{"formula": "amorphous InGaZnO4 (cooled at 270 K/ps)", "case": "O atom (bonded to 2 In and 1 Ga; 3.71 Å from the defect) at interstitial H (charge -1; as a hydroxyl; nearest metals Zn at 2.5 Å, In at 2.5 Å, In at 2.7 Å, Zn at 2.7 Å and Zn at 2.8 Å)", "xc": "DFT (r2SCAN)", "remark": "such values missed their lab check; a learned potential made the glass; the structure isn't a minimum in HSE06; it may ionize in a larger cell; metals trap two of the electrons, and in HSE06 such forms are almost never as stable as charge +1; includes a lasting rearrangement of the glass", "nuclear quadrupole coupling constant C_Q of ¹⁷O [MHz]": 5.67, "EFG tensor asymmetry": 0.54}